When a (311)-oriented surface of fluorite-type Al2Pt (14.2 Å thick film) is calculated with r2SCAN+SOC, the vacuum work function is 4.4 eV. When a (100)-oriented surface of HfZn8 intermetallic in I4/mmm (8.3 Å thick film) is calculated with r2SCAN+SOC, the vacuum work function is 4.4 eV. When a (001)-oriented surface of Co2Cu5 intermetallic in C2/m (7.6 Å thick film) is calculated with r2SCAN+rVV10, the vacuum work function is 4.6 eV. When the (11-20) surface of Mg3Pd4Al2 in P-3m1 (8.7 Å film) is calculated with HSE06, the vacuum work function is 4.2 eV. We ran EV93 on a (11-20)-oriented surface of ScZrSnC (scandium zirconium tin carbide) in P6_3mc (8.3 Å thick film) and found that its vacuum work function is 2.9 eV. When In substituting for Hf (next to 6 S) in a sheet of Hf2SnS5Se (1 in 6) is calculated with vdW-DF3-opt2, the vacuum work function is 6.6 eV. When the (010) surface of MgTiAu4 in Cmmm (12.9 Å film) is calculated with WC, the vacuum work function is 4.9 eV. We ran HSE06 on the (0001) surface of Co3Sn4 in R-3m (8.8 Å film) and found that its vacuum work function is 4.2 eV. We ran PBEsol on a (110)-cut slab of TaPd2Zn intermetallic (with a thickness of about 8 Å) and found that its vacuum work function is 4.6 eV. We ran MS0 on the (010) surface of SnPtO4 in Cmmm (13.2 Å film) and found that its vacuum work function is 6.3 eV. We ran HISS on a (10-11)-oriented surface of Sc4HfAl2 intermetallic in R-3m (8.2 Å thick film) and found that its vacuum work function is 2.8 eV. When the (101) surface of SrRuZnP in P4/nmm (11.1 Å film) is calculated with HSE06, the vacuum work function is 3.6 eV.